r²SCAN+rVV10 run on acetic acid adsorbed on AlN(0001), with three F for every four top Al atoms, coverage 1.00 × 10¹⁴ cm⁻², molecular state (remark: the slab has an unscreened polarization field; a bond of the surface opens) finished: adsorption-induced deformation energy of the surface = 1.23 eV, deformation energy of the adsorbate = 0.54 eV, interaction energy of the deformed adsorbate and surface = -4.92 eV, dispersion component of the adsorption energy from the nonlocal correlation functional = -0.28 eV
HSE06-D3(BJ)//r²SCAN+rVV10 with a ωB97M-V cluster correction run on β-Si3N4(0001) terminated with 6.0 OH and 6.0 NH groups per nm², reaction O-H* + AlMe3 → O-AlMe2* + CH4 (first ligand exchange), simulation cell of area 1.50 nm² (remark: r2SCAN+rVV10 missed its lab check on barriers) finished: ΔE‡ relative to the adsorbed reactants = 0.76 eV, E(TS) − E(separated reactants) = -0.44 eV, reverse activation energy relative to the adsorbed products = 1.88 eV
r²SCAN+rVV10 run on 4H-SiC(0001) with one Si–H bond at every outermost Si atom, band of the skeletal bend at N bonded to two C and Hf (mixed with the skeletal bend at Hf bonded to three N and Si; torsion of CH3 bonded to N; 2 modes per cell) at the reacting site after the step Si-H* + Hf(NMe2)4 → Si-Hf(NMe2)3* + HNMe2, simulation cell of 1.0 nm² (remark: the product may have lower forms; less sure, as it couples to atoms that were held) finished: portion of the band attributable to the stated motion = 28 %
PBEsol ΔSCF on r²SCAN+rVV10 geometries run on HfO2(001) (monoclinic, fluorinated, bridging F: 7.6 nm⁻²), surface O atom (bonded to 2 Hf, and to Si of the adsorbate; 0.1 Å below the adsorbate-free surface's top heavy atom) beside reacted Si(OEt)4 (split into C6H15O3Si (on Hf and O) and C2H5O (on Hf)), θ = 0.95 nm⁻² (remark: its lab check passed, but had no case like this; one of several forms of this termination; the surface is metastable, as it has a lower form; other products may be lower) finished: binding energy Eb of the oxygen 1s level with respect to the vacuum level of the surface without adsorbates (calibrated to one measured line) = 537.48 eV, O 1s CLS relative to the substrate component = 0.96 eV
r²SCAN ΔSCF on r²SCAN+rVV10 geometries run on OH-terminated α-cristobalite SiO2(101) bearing 4.9 single Si–OH groups per square nanometer, O atom (in C2CoNO3; bonded to C; one of 2 alike) of the adsorbed product of the step Co(CO)3(NO) → Co(CO)2(NO)* + CO, θ = 0.61 nm⁻² (remark: not checked against measurements; the product may have lower forms) finished: O 1s BE shift (reference: O attached to C in Co(CO)3(NO) vapor) = -1.00 eV, initial-state component of the O 1s binding energy shift with respect to O bound to C in gaseous Co(CO)3(NO) = -0.36 eV, final-state contribution to the O 1s core-level shift relative to O bonded to C in gas-phase Co(CO)3(NO) = -0.64 eV
r2SCAN run on amorphous In-Ga-Zn oxide (In:Ga:Zn = 1:4:1), Ga atom (bonded to 5 O; 3.53 Å from the defect) at interstitial H (charge +1; as a hydroxyl; nearest metals Ga at 2.4 Å, Zn at 2.5 Å, In at 2.6 Å, In at 2.8 Å and Zn at 3.4 Å) (remark: such values missed their lab check; a learned potential made the glass) finished: ⁷¹Ga QCC (C_Q) = 8.7 MHz, asymmetry parameter η of the electric field gradient tensor = 0.82
r2SCAN run on α-Al2O3(0001) originally bare, then O → 2 F substitution at 7.3 per nm², recoil ejection of AlF from the surface, outward-normal kick to the whole AlF group incl. shared ligands, 2 Al-O, 3 Al-F and 1 F-Al bonds to the surface, Al 1.30 Å below the highest atom, 1.37 nm² cell, 0 K finished: pre-recoil average Bader net charge of the aluminum atoms bonded to it = 2.51 e, pre-recoil average Bader net charge of the fluorine atoms bonded to it = -0.88 e, pre-recoil average Bader net charge of the oxygen atoms bonded to it = -1.66 e
r²SCAN+rVV10 run on a-Si2N2O (1.7 NH2 nm⁻², 3.4 OH nm⁻², 3.4 NH nm⁻²), etch step (*NH)2(*O)Si(OH) + H2O(g) → (*NH)(*O)Si(OH)2 + *NH2 (H2O breaking the Si-N back bond, with a neighbouring group of the surface as the proton's relay), Si center, neighbors before reaction O (1.62 Å), O (1.66 Å), N (1.70 Å) and N (1.73 Å), scission of the 1.73 Å bond, 1.18 nm² cell (remark: its edge-sharing tetrahedra may be unusually reactive; one patch of a glass that a learned potential made; one site of one small amorphous model; the surface is metastable, as it has a lower form) finished: ZPE correction to the reaction energy (separated reactants → product) = 0.11 eV
r²SCAN on r²SCAN+rVV10 geometries run on pristine bixbyite-type In2O3(111), F atom (in ClF; bonded to Cl) of reacted ClF3 (split into ClF2 (on In and O) and F (on In)), θ = 0.56 nm⁻² (remark: other products may be lower; less sure, as electrons probably drifted into a level that the hole pulls down) finished: final-state Bader charge of F, including the core-hole charge = 0.09 e, extra electrons in the adsorbate's Bader volumes with the core hole relative to the ground state (overestimate of charge transfer) = 0.49
rev-vdW-DF2 with HSE06 band edges run on ordered AlSb0.75As0.25 (No. 215), rhodium substituting for aluminum, ordered alloy, elemental reference states for all atomic chemical potentials (remark: a lower state may be missing; not checked against measurements) finished: energy of defect formation with the Fermi level at the gap centre = 1.69 eV, favored charge state for the Fermi level at the gap center = 0.00 e
r²SCAN ΔSCF on r²SCAN+rVV10 geometries run on Si(100)-(2×1), with one NH2 and one H on each dimer, and every NH2 on the same side of the row, C atom (in C9H24HfN3; bonded to 3 H and N; one of 3 alike) of the adsorbed product of the step N-H* + Hf(NEtMe)4 → N-Hf(NEtMe)3* + HNEtMe, coverage 0.85 per nm² (remark: not checked against measurements; the product may have lower forms) finished: core-level shift of C 1s, referenced to C bonded to 3 H and N in isolated Hf(NEtMe)4, mean of 4 such atoms = -1.15 eV, initial-state component of the C 1s core-level shift (CLS) with respect to C bonded to 3 H and N in the free Hf(NEtMe)4 molecule, averaged over the 4 such atoms = -0.16 eV, C 1s core-level shift, final-state (screening) term, referenced to the average over 4 C bound to 3 H and N in gaseous TEMAH = -0.99 eV
r²SCAN with half a core hole run on low-density amorphous InGaZnO4 (4.75 g/cm³), O atom (of a hydroxyl; neighbours Ga at 2.05 Å (which has 5 O), Zn at 2.15 Å (4 O), In at 2.33 Å (5 O); H at 0.972 Å; 0.97 Å from the defect) at interstitial H (charge +1; as a hydroxyl; nearest metals Ga at 2.4 Å, Zn at 2.6 Å, In at 2.7 Å, Ga at 3.2 Å and Zn at 3.3 Å), 1 eV broadening, energies calibrated against the measured ZnO peak (remark: such values missed their lab check; a learned potential made the glass; includes a lasting rearrangement of the glass) finished: O K-edge onset energy (σ = 0.25 Mb) = 533.61 eV, center of gravity of the O K-edge absorption from 528 to 548 eV = 539.83 eV, position of the 1st of 3 absorption peaks at the O K edge = 537.0 eV, energy of the 2nd of 3 maxima in the oxygen K-edge X-ray absorption spectrum = 539.0 eV, oxygen K-edge NEXAFS peak position (3rd peak out of 3) = 544.1 eV
HSE06 run on monoclinic zirconium oxide, titanium substituting for zirconium next to a missing oxygen atom, charge -1, spin 1/2, on the O site with 3 Zr at a mean 2.09 Å, about C1 symmetry, nucleus: Ti with 6 O at 2.04 to 2.40 Å, part of the defect and with the most spin (remark: transition-metal guests' couplings missed their lab check; much of the isotropic part may be the PAW potential's error; the orbital term is left out, and may be large) finished: ⁴⁷Ti Fermi contact term a_iso = 24.3 MHz
RPBE run on diffusion of the interstitial B along the Σ5 (310)[001] symmetric tilt grain boundary in θ-CuAl2 (remark: not checked against measurements; a path might leave an antisite behind; some host atoms leave their sites in the lowest form) finished: migration barrier along [1-30] = 1.37 eV, lowest-direction migration energy relative to bulk = 0.28 eV, migration barrier in the easiest direction minus the bulk's, plus the segregation energy = 0.02 eV
r²SCAN+rVV10//rev-vdW-DF2 run on the reaction SiH3N(CH3)2* → SiH2N(CH3)2* + H* on Ni-terminated δ-Ni2Si(100) (axes b < a < c) precovered with 22.9 Ni per nm², 1.05 nm² cell (remark: the same calculation in rev-vdW-DF2 missed its lab check on clean surfaces' barriers; may include the slab's own magnetism) finished: ETS − E(gas-phase reactant) = -2.83 eV, transition-state destabilisation relative to the clean surface, both energies referenced to the gas (positive = less stable) = -0.40 eV
optB88-vdW//rev-vdW-DF2 run on atomic H adsorbed on Mo(321) precovered with 12.6 NH per nm², 1.11 nm² cell (remark: the same calculation in rev-vdW-DF2 missed its lab check on clean surfaces) finished: H2(g)-referenced formation energy = -0.65 eV, ΔE_ads relative to the clean surface (positive = weaker adsorption) = 0.11 eV
RPBE run on one Bi atom adsorbed on θ-TaN(0001) with NH occupying every site of the next N layer (remark: the same calculation in r2SCAN+rVV10 missed its lab check on metal adatoms; it has partly or wholly broken a bond of the surface; an idealized termination) finished: adsorption energy relative to the free atom (negative = bound) = -0.196 eV
HSE06 on r²SCAN geometries run on amorphous Ga2O3, Ga atom (bonded to 4 O; 3.09 Å from the defect) at an O vacancy (charge 0; the missing O was bonded to 3 Ga; nearest metals Ga at 1.6 Å, Ga at 1.8 Å, Ga at 2.1 Å, Ga at 3.1 Å and Ga at 3.3 Å) (remark: such values missed their lab check; a learned potential made the glass) finished: ⁷¹Ga QCC (C_Q) = 18.5 MHz
LDA run on Si-doped polar orthorhombic Hf0.25Zr0.75O2 (Pca2₁) with Si on 3.12% of cation sites, σ = 0, single SQS configuration, Zr24Hf7SiO64 (remark: not checked against measurements) finished: unit-cell dimension a = 5.213 Å, cell parameter b = 4.991 Å, c-axis lattice parameter = 5.012 Å
LAK on r²SCAN geometries run on Se-doped AlP (F-43m, 6.25% of P sites substituted, 1.5×10²¹ cm⁻³), non-SOC calculation, ordered array of neutral impurities, host at its undoped r2SCAN lattice constants (remark: not checked against measurements) finished: Fermi-surface band velocity as a fraction of the undoped band's, corrected for folding by the dopant superlattice = 1.03, Fermi-surface spectral weight of the unfolded band = 93 %, projection of the band onto Se atoms at the Fermi surface = 3.9 %, pre-doping band weight on the replaced atom at EF = 2.6 %
RPBE//rev-vdW-DF2 run on reaction Pt(CH3)3(Cp)* → Pt(cyclo[CCHCHCHCH])(CH3)3* + H* on Si-terminated PtSi(011) (axes b < a < c) precovered with 17.7 Pt per nm², A = 1.58 nm² (remark: the surface itself rearranges) finished: ETS − E(gas-phase reactant) = 0.88 eV
r2SCAN run on one fluorine atom introduced into the amorphous Ta50N32O18 structure, in one cell, at the most stable site, with nearby atoms Ta 2.05, Ta 2.08, O 2.69 Å away (remark: a most stable site has a host atom moved to another place, and a lower one may have been missed; a learned potential made the glass) finished: partial charge on fluorine from Bader analysis = -0.73 e, approximate partial volume of F = 4.6 Å³, displacement of the most displaced host atom (O) = 4.86 Å
DD-PBE0 run on O-site Cl in amorphous Ga-Zn mixed oxide ([Ga]:[Zn] = 1:5), in place of an O atom that had two Ga neighbors at 1.80 and 1.82 Å and one Zn neighbor at 1.96 Å (remark: a learned potential made the glass; not checked against measurements; one site in one model; includes a lasting rearrangement of the glass) finished: V_O filling energy per ½Cl2 (charge 0 vacant, +1 occupied, εF at the CBM, negative if energy is released) = -1.39 eV, V_O filling energy per ½Cl2 (charge +2 vacant, +1 occupied, εF at the CBM, negative if energy is released) = -3.97 eV
LAK on r²SCAN geometries run on S-doped GaP (F-43m, 6.25% of P sites substituted, 1.5×10²¹ cm⁻³), non-SOC calculation, ordered array of neutral impurities, host at its undoped r2SCAN lattice constants (remark: not checked against measurements) finished: EF − EC (rigid-band approximation, undoped host at the same electron concentration) = 0.308 eV, rigid-band density of states at the Fermi level of the undoped host at the same electron concentration = 9.9e+21 per eV per cm³
HSE06 run on anatase TiO2 (I41/amd), Cr on Ti's site, charge +1, spin 1/2, about Cs symmetry, nucleus: O with 2 Ti at 1.93 to 1.96 Å and 1 Cr at 1.98 Å, 1.98 Å from the atom with the most spin finished: PAW-sphere p spin population of the atom = -0.015 electrons
B2GP-PLYP-D3(BJ)//ωB97X-D3(BJ) run on gaseous SiCl2(PMe3), name: dichloro(trimethylphosphine)silicon (remark: not checked against measurements) finished: adiabatic electron affinity (AEA) with the anion as a loose complex of fragments = 0.30 eV, vertical detachment energy of the anion (weakly bound fragments) = 1.65 eV
harmonic transition-state theory on rev-vdW-DF2 run on reaction Ru(C2H5)Cp(CO)2* → Ru(C2H4)Cp(CO)2* + H* on Ru(10-15) precovered with 8.9 O per nm², A = 1.69 nm² (remark: this method missed its lab check on clean surfaces' barriers; the layer has a lower arrangement that the search missed; the layer rearranges into a higher form than its reference, and a lower one may exist; the search may have missed a lower arrangement of the layer; may be too fast, as any rise to the separated fragments isn't counted; further bonds break past the saddle) finished: log10 of the unblocked reaction probability per gas-surface encounter at 300 °C (no blocking by the layer) = -1.4
RPBE on rescaled PBEsol geometries run on TiN (Fm-3m), B step (close-packed, with a triangular microfacet) on the Ti-ended (111) surface, unreconstructed, one layer high, from the vicinal (221) surface with terraces 8.6 Å wide, second lowest-energy edge termination in PBEsol at midway chemical potentials, whose least coordinated atom is Ti with 2 neighbours, with 0.33 fewer N atoms per period than the crystal and its terraces would have (remark: such dipoles came out smaller than the few measured ones) finished: step dipole moment per repeat unit (positive when it reduces the work function) = 0.505 D
optB88-vdW//rev-vdW-DF2 run on dissociation of adsorbed ZrBr into adsorbed Zr and Br on Si-terminated ZrSi2(021), lattice axes ordered c < a < b (remark: the same calculation in rev-vdW-DF2 missed its lab check) finished: Ea from the adsorbed reactant = 1.17 eV
PBEsol on r²SCAN geometries run on amorphous Ru72B28 with one Ru atom replaced by Nb, averaged over sites (remark: not checked against measurements; a learned potential made the glass) finished: substitution energy relative to bulk Nb and bulk Ru = -0.81 eV
RPBE run on Hf diffusion along the Σ11 (113)[1-10] symmetric tilt grain boundary in fcc Ir (remark: the same calculation in r2SCAN missed its lab check) finished: Em of the substitutional Hf–Ir vacancy pair along [1-10] = 1.96 eV, Em of the substitutional Hf–Ir vacancy pair along [33-2] = 2.82 eV
PW6B95-D3(BJ)//ωB97X-D3(BJ) run on the product complex of the gas-phase ligand exchange Ti(CH3CH(CH3)O)4 + Si2H6 → TiH(CH3CH(CH3)O)3 + CH3CH(CH3)OSiH2SiH3, singlet (remark: not checked against measurements) finished: H_rel (298 K, separated reactants as zero) = 21.6 kJ/mol